{"compound": "SiSn5", "space_group": "Cmc21", "method": "PET-OMat-S (machine-learned potential)", "GH [GPa]": 17.77, "VRH Young's modulus [GPa]": 45.25, "enthalpy of mixing ΔH_mix with respect to pure Cmcm silicon and Cmcm tin [meV atom⁻¹]": 66.41, "Poisson's ratio (Voigt–Reuss–Hill average)": 0.273, "empirically estimated Vickers hardness [GPa]": 2.683, "polycrystalline longitudinal sound velocity [km/s]": 3.486}